Calculated properties

Calculations on Na3AsS4 (space group P-42_1c, no. 114) with r²SCAN yield a volume per atom of 22.0 Å^3/atom.